{"compound": "monoclinic Pt11Al5 intermetallic", "space_group": "P2/m", "method": "r2SCAN", "unit-cell edge length a [Å]": 5.470, "b lattice parameter [Å]": 3.912, "unit cell dimension c [Å]": 10.95}
{"compound": "tetragonal Zr2Ti5N7 (zirconium titanium nitride)", "space_group": "I4/mmm", "method": "r2SCAN", "unit-cell edge length a [Å]": 3.086, "unit cell dimension c [Å]": 30.38}